DFT results

compound & space group & case & method & remark & specific surface energy [J/m²] \\
\hline
ZrFeP(210) & No. 62 & - & r2SCAN+rVV10 & - & 1.91 \\
Pd$_4$CdSi$_2$(221) & No. 136 & - & r2SCAN & perhaps lowered by a distortion & 1.25 \\
Zn$_3$BeO$_4$(110) & No. 121 & - & r2SCAN & - & 1.22 \\
ScZr$_2$In(100) & No. 123 & - & r2SCAN+rVV10 & - & 1.70 \\
MnIr2 & Cmmm & (511) surface & r2SCAN & - & 2.62 \\
In3GaP4 & I-42m & (101) surface & r2SCAN & - & 0.98 \\
Ca$_3$Tl$_2$Ge$_3$(001) & No. 62 & - & r2SCAN & - & 0.56 \\
LuMgCuAs$_2$(11$\bar{2}$0) & No. 156 & - & r2SCAN & - & 1.01 \\
Sm$_2$Ru$_5$Ga$_9$(103) & No. 139 & - & r2SCAN & - & 1.55 \\
TiRhCu$_2$(102) & No. 99 & - & r2SCAN+rVV10 & - & 2.23 \\
Co3Ge5Si & C2/m & (112) surface & r2SCAN & - & 1.10 \\
SnGe$_3$(103) & No. 115 & - & r2SCAN+rVV10 & - & 0.99 \\
SnGe$_7$O$_{16}$(100) & No. 47 & - & r2SCAN & - & 1.24 \\
Cu$_2$InBSe$_4$(102) & No. 82 & - & r2SCAN & - & 0.38 \\
I$_3$Br($\bar{1}$11) & No. 2 & - & r2SCAN+rVV10 & - & 0.10 \\
BaAg2SiTe4 & I222 & (031) surface & r2SCAN & - & 0.33 \\